When ordered Sn<sub>0.2</sub>Si<sub>0.8</sub>C (P3m1) is calculated with PW91, the hole conductivity effective mass (directional harmonic mean) is 0.604 m_0.
When calcite-type InBO<sub>3</sub> (R-3c) is calculated with RPBE+U, the hole conductivity effective mass (directional harmonic mean) is 1.582 m_0.